Simulation summary

1. initially unpassivated, dimerized diamond (100) in the symmetric (2×1) structure, after adsorbing 2.0 chlorine atoms per nm², lateral cell area of 1.01 nm²: r2SCAN+rVV10 (remark: from a provisional projection; r2SCAN+rVV10's magnetism here may be an artefact) mean Cl-C ICOHP (added Cl bonded to 1 C) -8.59 eV, mean Cl-C bond order ICOBI (added Cl bonded to 1 C) 0.98